Calculated properties

Task: estimate the PBEsol on HSE06 geometries result for an O vacancy with added 2 F (charge 0; 1.2 Å into the amorphous Al2O3 from the interface at the N face (000-1) of Al0.25Ga0.75N; nearest its centre are F at 1.0 Å, F at 1.2 Å and Al at 1.7 Å) in a stack of Al2O3 on Al0.25Ga0.75N(0001) (remark: atoms' shifts narrowly missed their lab check; one small model of the interface; the glass has partly ordered).
Answer: initial-state Al 2p binding-energy shift caused by the defect (one atom 1.7 Å from the defect's centre) 0.26 eV, initial-state Al 2p binding-energy shift caused by the defect (one atom 2.2 Å from the defect's centre) 0.33 eV, initial-state O 1s binding-energy shift caused by the defect (one atom 2.4 Å from the defect's centre) 0.00 eV, initial-state Al 2p binding-energy shift caused by the defect (one atom 2.5 Å from the defect's centre) 0.28 eV, initial-state N 1s binding-energy shift caused by the defect (one atom 2.7 Å from the defect's centre) 0.06 eV and initial-state O 1s binding-energy shift caused by the defect (one atom 2.7 Å from the defect's centre) 0.15 eV